Computed values

V2Ru in P-3m1 was studied in HSE06, where its electronic density of states near the Fermi level (within about 0.2 eV) equals 0.457 states/eV per atom and its average electron speed at the Fermi level equals 6.250 10⁵ m/s.
Co2ZrSi2 in I4/mmm was studied in LDA, where its electronic density of states near the Fermi level (within about 0.2 eV) equals 0.493 states/eV per atom.
Within r2SCAN, TaAs in Pnma is found to have an electronic density of states near the Fermi level (within about 0.2 eV) of 0.365 states/eV per atom.
ScPt6Ga in P4/mmm was studied in SCAN+rVV10, where its electronic density of states near the Fermi level (within about 0.2 eV) equals 0.580 states/eV per atom.
Mg2Ge in P-62m was studied in r2SCAN, where its electronic density of states near the Fermi level (within about 0.2 eV) equals 0.182 states/eV per atom and its ΔE relative to Fm-3m equals 101.6 meV per atom.
Within LDA, MgFeIrSn in F-43m is found to have an electronic density of states near the Fermi level (within about 0.2 eV) of 0.935 states/eV per atom, an average electron speed at the Fermi level of 3.041 10⁵ m/s, a spin polarization near the Fermi level of -28.77 % and a largest local magnetic moment (spin contribution) of 0.181 Bohr magnetons.
Within HSE06, GaB3P2Sb2 in Amm2 is found to have an electronic density of states near the Fermi level (within about 0.2 eV) of 0.073 states/eV per atom.
Within HSE03, ScHf2N3 in P-3m1 is found to have an electronic density of states near the Fermi level (within about 0.2 eV) of 0.215 states/eV per atom.
Within PBEsol+SOC, Sc4RuCo3 in P4/mmm (remark: doubtful: the k-mesh, or the interpolation on it, may be too coarse) is found to have an electronic density of states near the Fermi level (within about 0.2 eV) of 0.374 states/eV per atom.
Within optB88-vdW, ordered Sn0.25Ge0.75 in R3m (at 0.5 GPa) is found to have an electronic density of states near the Fermi level (within about 0.2 eV) of 0.053 states/eV per atom.
W3C2 in Cmcm was studied in HISS, where its electronic density of states near the Fermi level (within about 0.2 eV) equals 0.219 states/eV per atom.
Within LDA, Mg2ZnAl2 in P2/m (remark: doubtful) is found to have an electronic density of states near the Fermi level (within about 0.2 eV) of 0.386 states/eV per atom.